First-principles data

Task: estimate the AM05 result for AgMnSnSe4 (No. 74).
Answer: net spin moment 0.37 μB/atom

Task: estimate the HSE result for LuGe3 (No. 63).
Answer: mean atomic volume 19.7 Å³/atom

Task: estimate the HSE result for Hf2ZrCrN4 (No. 47) (remark: without LO-TO splitting).
Answer: top zone-centre optical mode 595 cm⁻¹

Task: estimate the HISS result for LaNiO6I (P312) (remark: without LO-TO splitting).
Answer: top zone-centre optical mode 796 cm⁻¹

Q: What does MS1 give for MgZn5 (No. 189)?
A: The electronic density of states near the Fermi level (within about 0.2 eV) is 0.289 states/eV per atom.

Task: estimate the HSE result for Mn3STe2 (Imm2) (on the lattice of Zn3STe2).
Answer: net spin moment 2.50 μB/atom

Task: estimate the optPBE-vdW result for Mo2NbW5 (No. 65).
Answer: electronic density of states near the Fermi level (within about 0.4 eV) 0.501 states/eV per atom

Task: estimate the MS2 result for AgSc4AlSe8 (No. 111).
Answer: mean atomic volume 28.7 Å³/atom

Q: What does GGA-PBEsol give for MnFe6Al5 (No. 65)?
A: The lattice constant a is 4.000 Å, the lattice parameter b is 12.00 Å, the cell length c is 5.651 Å, the D_calc is 6.429 g/cm^3 and the avg. NN distance rNN is 2.429 Å.

Task: estimate the PBE+U result for CsMn4O5F (No. 115).
Answer: lattice constant a 4.122 Å and cell length c 8.743 Å

Task: estimate the HSE result for YPd5Al4 (No. 123) (+1.5% uniaxial deformation along [100]) (remark: doubtful: differences from other cells or methods may come from unequal k-meshes, smearings or other settings).
Answer: total energy per atom referenced to zero strain 0.412 meV atom⁻¹ and longitudinal stress in uniaxial tension (+) or compression (−) 0.420 GPa

Q: What does r²SCAN give for CaCd2AsSb (No. 156)?
A: The lowest q = 0 optical phonon frequency ν_opt (minus sign if imaginary) is 55.46 cm⁻¹.

Q: What does HSE give for PdCo2PtGe2 (No. 38) (under 1.5 GPa)?
A: The calculated band-gap energy is 0.00 eV.

Task: estimate the HSE06+D3(BJ) result for TaW3S5Te3 (No. 156) (remark: doubtful: it includes the strain energy of another functional's geometry).
Answer: formation energy from the elements -0.67 eV/atom

Task: estimate the GGA-PBEsol result for Sr4PbS5 (No. 139).
Answer: formation energy from the elements -1.87 eV/atom

Task: estimate the rev-vdW-DF2 result for cadmium(II) telluride (No. 166).
Answer: me* 0.12 m₀
When CdTe (F-43m) is measured, the electron mass is 0.11 m_e (density-of-states).

Task: estimate the r²SCAN result for ordered Sn0.75Ge0.25Se (No. 160) (+1% uniaxial deformation along [0001]).
Answer: lattice constant a 8.377 Å, cell length c 10.74 Å, D_calc 5.686 g/cm^3, avg. NN distance rNN 2.725 Å, shortest Ge nearest-neighbour distance 2.614 Å and longest Ge bond length in the first coordination shell 2.614 Å

Q: What does PET-OMat-S (machine-learned potential) give for ScPdSn (P-62m) (+2% uniaxial strain along [0001])?
A: The mean atomic volume is 20.0 Å³/atom.

Task: estimate the r²SCAN+D3(BJ) result for C2H12F6N6Ti (No. 12) ((001) in-plane biaxial strain of +1.2%).
Answer: mean atomic volume 9.5 Å³/atom

Q: What does r²SCAN+rVV10 give for Sn3S3Se2Te (No. 156) ((0001) in-plane biaxial strain of +0.8%) (remark: doubtful: the average over energy may be far from the value at the Fermi level itself, and can even change the other way)?
A: The electronic density of states near the Fermi level (within about 0.2 eV) is 0.136 states/eV per atom.

Task: estimate the RPA@r²SCAN result for PdSi2 (No. 12).
Answer: formation energy from the elements -0.11 eV/atom

Q: What does DFT-LDA give for ordered CdSe0.25Te0.75 (No. 156)?
A: The calculated Eg (direct) is 0.157 eV.

Task: estimate the DFT-LDA result for MnFeCo2Ge2 (No. 26).
Answer: electronic density of states near the Fermi level (within about 0.4 eV) 0.893 states/eV per atom, degree of spin polarisation around EF -35.85 % and maximum site-projected spin moment 2.905 Bohr magnetons

Task: estimate the r²SCAN result for ZrCuGe (No. 139).
Answer: lattice constant a 3.804 Å, cell length c 13.55 Å, D_calc 7.701 g/cm^3 and avg. NN distance rNN 2.621 Å